Computed values

BiSbSe3 (Pnma), (100) surface, 5.8 Å film by PW91 (remark: doubtful: it includes the strain energy of another functional's geometry) => γ$_{surf}$ 0.04 J m-2